{"compound": "orthorhombic MgGeN₂(100) on top of rhombohedral RbNdS₂(10-11)", "method": "r2SCAN+rVV10 with HSE06 band edges", "remark": "4f levels left out", "valence offset (film less substrate) [eV]": -0.69, "conduction offset (film less substrate) [eV]": 0.40}
{"compound": "cubic InP(110) on top of tetragonal CuInSe₂(110)", "method": "r2SCAN+rVV10", "valence offset (film less substrate) [eV]": -0.51}
{"compound": "HfO₂(001) [Pbca] on top of cubic C(100)", "experiment": "C on HfO2: Schottky barrier for electrons = 2.05 eV (graphene contact); the interface of C with HfO2: valence band offset = 2.6 eV (C's edge is the higher, 120 C ALD film on H-terminated diamond)", "method": "r2SCAN+rVV10 with HSE06 band edges", "valence offset (film less substrate) [eV]": -3.75, "conduction offset (film less substrate) [eV]": -3.04}
{"compound": "rhombohedral KLaO₂(10-14) on top of orthorhombic ScAlN₂(010) [wurtzite (10-10)]", "method": "r2SCAN+rVV10 with HSE06 band edges", "valence offset (film less substrate) [eV]": -1.99, "conduction offset (film less substrate) [eV]": -1.07}
{"compound": "tetragonal Ga₂AsP(112) [zincblende (110)] on top of tetragonal CuGaSe₂(110), coincidence cell 2", "method": "r2SCAN+rVV10", "remark": "not checked against measurements", "valence offset (film less substrate) [eV]": -0.23, "conduction offset (film less substrate) [eV]": 0.58}
{"compound": "cubic Ge(110) on top of orthorhombic La₂TiO₅(001)", "method": "r2SCAN+rVV10 with HSE06 band edges", "valence offset (film less substrate) [eV]": 3.45, "conduction offset (film less substrate) [eV]": -0.97}
{"compound": "I-42d CuInSe2(103) on I-42d AgInS2(103), fit 3", "method": "r2SCAN+rVV10 with HSE06 band edges", "remark": "not checked against measurements", "valence offset (film less substrate) [eV]": 0.57, "conduction offset (film less substrate) [eV]": -0.14}
{"compound": "F-43m CdSe(110) on I-42d CuAlTe2(110)", "method": "r2SCAN+rVV10", "valence offset (film less substrate) [eV]": -1.14}
{"compound": "orthorhombic InGaN₂(100) [wurtzite (11-20)] on top of cubic SiGe(110)", "method": "r2SCAN+rVV10 with HSE06 band edges", "valence offset (film less substrate) [eV]": -1.31, "conduction offset (film less substrate) [eV]": -0.73}
{"compound": "tetragonal Ga₂AsP(100) [zincblende (110)] on top of tetragonal InGaP₂(112) [zincblende (110)], coincidence cell 3", "method": "r2SCAN+rVV10 with dielectric-dependent hybrid r2SCAN band edges", "remark": "not checked against measurements", "valence offset (film less substrate) [eV]": 0.18, "conduction offset (film less substrate) [eV]": 0.13}
{"compound": "γ-Sr₂GeSe₄(100) on top of tetragonal HfO₂(001)", "method": "r2SCAN+rVV10 with HSE06 band edges", "valence offset (film less substrate) [eV]": 2.55, "conduction offset (film less substrate) [eV]": -1.13}
{"compound": "SiC(110) [F-43m] on top of rhombohedral BiI₃(01-12)", "method": "r2SCAN+rVV10 with HSE06 band edges", "valence offset (film less substrate) [eV]": -0.41}
{"compound": "tetragonal HfO₂(001) on top of ferroelectric orthorhombic ZrO₂(100)", "method": "r2SCAN+rVV10 with HSE06 band edges", "valence offset (film less substrate) [eV]": -0.10, "conduction offset (film less substrate) [eV]": 0.71}
{"compound": "R-3m Sr3V2O8(0001) on P4/ncc Sr3SiO5(110)", "method": "r2SCAN+rVV10 with HSE06 band edges", "valence offset (film less substrate) [eV]": -1.58, "conduction offset (film less substrate) [eV]": -1.96}
{"compound": "zircon-type CaCrO₄(100) on top of trigonal HfS₂(0001)", "method": "r2SCAN+rVV10 with HSE06 band edges", "valence offset (film less substrate) [eV]": -1.52, "conduction offset (film less substrate) [eV]": 0.19}
{"compound": "C2/c YNbO4(010) on P-3m1 TiS2(0001)", "method": "r2SCAN+rVV10 with HSE06 band edges", "valence offset (film less substrate) [eV]": -2.31, "conduction offset (film less substrate) [eV]": 2.26}
{"compound": "tetragonal CuGaSe₂(101) on top of tetragonal ZnGeAs₂(101), coincidence cell 2", "method": "r2SCAN+rVV10 with dielectric-dependent hybrid r2SCAN band edges", "remark": "this method missed its lab check", "valence offset (film less substrate) [eV]": -0.68, "conduction offset (film less substrate) [eV]": -0.34}
{"compound": "P-3m1 La2O3(0001) on P21/m Bi2In4S9(101)", "method": "r2SCAN+rVV10 with HSE06 band edges", "valence offset (film less substrate) [eV]": -0.33, "conduction offset (film less substrate) [eV]": 2.64}
{"compound": "hexagonal BeO(10-10) on top of monoclinic PaOBr₃(001)", "method": "r2SCAN+rVV10 with HSE06 band edges", "valence offset (film less substrate) [eV]": -0.41, "conduction offset (film less substrate) [eV]": 6.38}
{"compound": "Fd-3m Ge(100) on Fm-3m BaS(100)", "method": "r2SCAN+rVV10 with HSE06 band edges", "valence offset (film less substrate) [eV]": 1.75, "conduction offset (film less substrate) [eV]": -0.65}
{"compound": "tetragonal AgInS₂(103) on top of tetragonal AgAlSe₂(103), coincidence cell 4", "method": "r2SCAN+rVV10", "remark": "not checked against measurements", "valence offset (film less substrate) [eV]": -0.02, "conduction offset (film less substrate) [eV]": -1.00}
{"compound": "orthorhombic YF₃(010) on top of rhombohedral RbLaS₂(10-14)", "method": "r2SCAN+rVV10 with HSE06 band edges", "valence offset (film less substrate) [eV]": -5.12, "conduction offset (film less substrate) [eV]": 1.77}
{"compound": "hexagonal Al₅C₃N(0001) on top of monoclinic AlGa₃N₄(010) [wurtzite (11-20)]", "method": "r2SCAN+rVV10 with HSE06 band edges", "valence offset (film less substrate) [eV]": 1.06, "conduction offset (film less substrate) [eV]": -0.37}
{"compound": "tetragonal Si₃Ge(112) [diamond structure (110)] on top of tetragonal CuInS₂(110)", "method": "r2SCAN+rVV10", "remark": "not checked against measurements", "valence offset (film less substrate) [eV]": 0.27, "conduction offset (film less substrate) [eV]": 0.38}
{"compound": "orthorhombic BaCO₃(001) on top of rhombohedral MoS₂(0001)", "method": "r2SCAN+rVV10 with HSE06 band edges", "valence offset (film less substrate) [eV]": -0.30, "conduction offset (film less substrate) [eV]": 4.56}
{"compound": "tetragonal AlGaAs₂(112) [zincblende (110)] on top of tetragonal InGaP₂(112) [zincblende (110)], coincidence cell 2", "method": "HSE06 hybrid DFT", "remark": "not checked against measurements", "valence offset (film less substrate) [eV]": 0.14, "conduction offset (film less substrate) [eV]": 0.11}
{"compound": "monoclinic Cu₂SiS₃(010) on top of rhombohedral CdCN₂(01-12)", "method": "r2SCAN+rVV10 with HSE06 band edges", "valence offset (film less substrate) [eV]": 1.20, "conduction offset (film less substrate) [eV]": 0.11}
{"compound": "I-42m Ag2BaGeS4(001) on P4/nmm BaZrN2(001)", "method": "r2SCAN+rVV10 with HSE06 band edges", "valence offset (film less substrate) [eV]": -1.58, "conduction offset (film less substrate) [eV]": -1.94}
{"compound": "cubic GaSb(110) on top of hexagonal MoTe₂(0001)", "method": "r2SCAN+rVV10 with HSE06 band edges", "valence offset (film less substrate) [eV]": 0.52, "conduction offset (film less substrate) [eV]": -0.08}
{"compound": "tetragonal Ca₂ZnN₂(110) on top of orthorhombic Rb₂S₃(110)", "method": "r2SCAN+rVV10 with HSE06 band edges", "valence offset (film less substrate) [eV]": 0.75, "conduction offset (film less substrate) [eV]": -0.05}
{"compound": "cubic GeTe(111) on top of rhombohedral BaTiF₆(11-20)", "method": "r2SCAN+rVV10 with HSE06 band edges", "valence offset (film less substrate) [eV]": 6.20, "conduction offset (film less substrate) [eV]": -0.15}
{"compound": "Ibam SiSe2(110) on P4/nmm NdOCl(001)", "method": "r2SCAN+rVV10 with HSE06 band edges", "remark": "4f levels left out", "valence offset (film less substrate) [eV]": 1.00, "conduction offset (film less substrate) [eV]": -2.28}